Computed values

1. SrSi2-type BaSi2, biaxially strained by +1.5% in the (001) plane: WC energy relative to the unstrained cell 3.138 meV/atom, mean in-plane stress, positive in tension 1.332 GPa
2. Y3ScO6 (space group R-3, rhombohedral), +4.5% [0001] uniaxial strain: HSE06 calculated band gap 6.0 eV
3. Ag2HgSiSTe3 (space group Cm, monoclinic): r2SCAN+D4 calculated smallest direct gap 0.632 eV
4. PbRuO3 (space group P2_1/m, monoclinic): rSCAN calculated smallest direct gap 0.461 eV
5. KSrHgSb (space group P-43m): PET-OMat-S+D3(BJ) (machine-learned potential) (remark: without LO-TO splitting) top optical phonon 147 cm⁻¹
6. In3AlSn4 (space group Cmmm): r²SCAN density 6.799 g/cm³, mean distance to the nearest neighbour 3.124 Å, lattice constant a 4.200 Å, lattice constant b 4.798 Å, lattice constant c 20.51 Å, mean distance from the Al site to its 12 nearest neighbours 3.146 Å
7. Ta4C3P (space group R-3m, rhombohedral): PBEsol energy of formation -0.7 eV per atom
8. Rb (space group I41/amd): PBEsol density 1.571 g/cm³, mean distance to the nearest neighbour 4.641 Å, lattice constant a 4.641 Å, lattice constant c 16.78 Å, shortest distance from Rb to another atom 4.641 Å [experiment: Rb (Im-3m): density 1.53 g/cm³ (at STP)]